First-principles data

| formula | space group | case | observed | functional | remark | ΔH_f [eV/atom] |
|---|---|---|---|---|---|---|
| rock-salt AgCl | Fm-3m | - | formation enthalpy -30.3 kcal/mol (291 K) | BLYP | - | -0.52 |
| Pb4 Pd1 | Ccce, #68 | - | - | LAK | doubtful: it includes the strain energy of another functional's geometry | -0.04 |
| ZrTiGe2 | Amm2 | - | - | DFT (PBE) | - | -0.52 |
| S1 Se2 Sn4 Te1 | P4/mmm, #123 | 1 + 1 superlattice | - | DFT (PBE) | - | -0.36 |
| Co1 Cu1 Pt1 Ti1 | Pmmm, #47 | - | - | optB86b-vdW | doubtful: it includes the strain energy of another functional's geometry | -0.49 |
| Ir1 Re3 | I4/mmm, #139 | - | - | PET-OMat-S (machine-learned potential) | - | -0.08 |
| Ag2 Cu2 Ni1 Pd1 Sn2 | Pm, #6 | 2 + 2 superlattice | - | PET-OMat-S (machine-learned potential) | - | -0.06 |
| Al2 As3 Ga2 Sb1 | C2, #5 | - | - | DFT (PBEsol) | - | -0.29 |